{"compound": "P for Ge in plane 3 (site 4, with 3 Ge and 1 Si as neighbours) at a contact of amorphous Ti0.50(Si,Ge)0.50 on Si0.5Ge0.5, sample 4", "method": "a tunnelling model on r2SCAN (VASP, relaxed)", "log₁₀(ρc in Ω·cm²)": -9.37}
{"compound": "As for Si in plane 1 (site 4, with 3 Ti and 3 Si as neighbours) at a contact of amorphous Ti0.50Si0.50 on Si, wide sample 1", "method": "a tunnelling model on r2SCAN (VASP, relaxed)", "log₁₀(ρc in Ω·cm²)": -9.37}
{"compound": "sample 23 of the Si/amorphous Ti0.50Si0.50 junction with Si replaced by Ga at site 8 of the film (neighbour shell of 7 Ti and 2 Si)", "method": "a tunnelling model on r2SCAN (VASP, relaxed)", "log₁₀(ρc in Ω·cm²)": -8.89}
{"compound": "Ga for Si in plane 3 (site 1, with 3 Ge and 1 Si as neighbours) at a contact of amorphous Ti0.50(Si,Ge)0.50 on Si0.5Ge0.5, sample 4", "method": "a tunnelling model on HSE06 with spin–orbit coupling", "log₁₀(ρc in Ω·cm²)": -9.13}
{"compound": "Ge-site In impurity in the amorphous overlayer of the Ti0.50(Si,Ge)0.50/Si0.5Ge0.5 contact (wide sample #3, site #17, neighbors Ti ×5, Ge ×1, Si ×3)", "method": "a tunnelling model on HSE06 with spin–orbit coupling", "log₁₀(ρc in Ω·cm²)": -8.82}
{"compound": "In-doped a-Ti0.50Si0.50/Si contact (sample 11, dopant on Si site 1 in plane 3, with 4 Si neighbors)", "method": "a tunnelling model on r2SCAN (VASP, relaxed, spin orbit: False)", "log₁₀(ρc in Ω·cm²)": -9.02}
{"compound": "silicon contacted by amorphous Ti0.50Si0.50 (wide sample 6) with Sb in place of Si at site 6 of plane 4 (4 neighboring Si atoms)", "method": "a tunnelling model on r2SCAN (VASP, unrelaxed)", "log₁₀(ρc in Ω·cm²)": -9.41}
{"compound": "sample 2 of the Ge/amorphous Ti0.50Ge0.50 junction with Ge replaced by S at site 7 of the film (neighbour shell of 4 Ti and 1 Ge)", "method": "a tunnelling model on HSE06 with spin–orbit coupling", "log₁₀(ρc in Ω·cm²)": -9.11}